Simulation summary

Q: What does MACE-MPA-0 (machine-learned potential) give for Hf2TaC3 [C2/m] (C2/m ordering, 44% unlike pairs)?
A: The energy of formation is -0.95 eV/atom.

Q: What does DFT (PBE) give for SiGeO4 [Cmmm] (remark: doubtful: it includes the strain energy of another functional's geometry)?
A: The energy of formation is -2.02 eV/atom.

Task: estimate the DFT (PBE) result for TiNiSi-type MnCoGe.
Answer: energy of formation -0.18 eV/atom

Q: What does DFT (PBEsol) give for NiCo2Te4 [Fd-3m]?
A: The energy of formation is -0.25 eV/atom.

Task: estimate the rev-vdW-DF2 result for Y2Sc3InN6 [Cm] (remark: doubtful: it includes the strain energy of another functional's geometry).
Answer: energy of formation -1.64 eV/atom

Task: estimate the MACE-MPA-0 (machine-learned potential) result for ScPb2SbO6 [Fm-3m].
Answer: energy of formation -2.01 eV/atom

Task: estimate the r2SCAN+D3(BJ)-ATM result for SbNbO4 [P-1].
Answer: energy of formation -2.27 eV/atom

Task: estimate the PET-MAD-S 1.6 (machine-learned potential) result for Cu3PAs [P-6m2].
Answer: energy of formation 0.15 eV/atom

Task: estimate the DFT (PBEsol) result for W3TiSi8 [Immm].
Answer: energy of formation -0.48 eV/atom

Q: What does DFT (r2SCAN) give for MgAuP [Pnma] (remark: doubtful: it includes the strain energy of another functional's geometry)?
A: The energy of formation is -0.35 eV/atom.

Task: estimate the DFT-LDA result for Sc2AgSiN4 [P-6m2] (remark: doubtful: it includes the strain energy of another functional's geometry).
Answer: energy of formation -1.05 eV/atom

Task: estimate the DFT (PBE) result for In2GeSnO7 [Cm] (remark: doubtful: it includes the strain energy of another functional's geometry).
Answer: energy of formation -1.42 eV/atom

Task: estimate the optB88-vdW result for K2NiCl4 [P4/mmm] (remark: doubtful: it includes the strain energy of another functional's geometry).
Answer: energy of formation -1.70 eV/atom

Measurements on TiO2 (rutile, P42/mnm) find a formation enthalpy of -912 kJ/mol (298 K).
Q: What does vdW-DF-C09 give for baddeleyite-type titanium dioxide?
A: The energy of formation is -3.39 eV/atom.

Task: estimate the DFT (r2SCAN) result for Mg2ZnO3 [P-6m2].
Answer: energy of formation -2.47 eV/atom

When Gd2O3 (Ia-3) is measured, the formation enthalpy is -434 kcal/mol, or -3.764 eV/atom (298 K).
Task: estimate the DFT (r2SCAN) result for A-type gadolinium oxide (remark: doubtful: it includes the strain energy of another functional's geometry).
Answer: energy of formation -3.74 eV/atom

Q: What does PET-OMAD-S (machine-learned potential) give for defect chalcopyrite zinc indium telluride?
A: The energy of formation is -0.32 eV/atom.

Q: What does DFT-LDA give for TiTaRe2 [Pmmm]?
A: The energy of formation is -0.27 eV/atom.

Task: estimate the DFT-LDA result for W2Mo2S7Se [Pm] (remark: doubtful: it includes the strain energy of another functional's geometry).
Answer: energy of formation -1.00 eV/atom

In experiments on CuBiTe2 (phase not stated), the formation enthalpy is -61.3 kJ/mol, or -0.159 eV/atom (298 K, EMF).
Task: estimate the DFT (PBE) result for CuBiTe2 [R3m] (remark: doubtful: it includes the strain energy of another functional's geometry).
Answer: energy of formation 0.02 eV/atom

As measured, CaWO4 (I41/a) has a formation enthalpy of -2.837 eV/atom (298 K).
Q: What does DFT (PBE) give for calcium tungstate (CaWO4) [I4_1/amd]?
A: The energy of formation is -2.64 eV/atom.

Task: estimate the MACE-MPA-0 (machine-learned potential) result for NaLaRu2O6 [P4/mmm].
Answer: energy of formation -1.80 eV/atom

Task: estimate the SevenNet-l3i5 (machine-learned potential) result for Hg4Se3Te [P3m1].
Answer: energy of formation -0.19 eV/atom

Q: What does DFT (r2SCAN) give for B2 TaW?
A: The energy of formation is -0.09 eV/atom.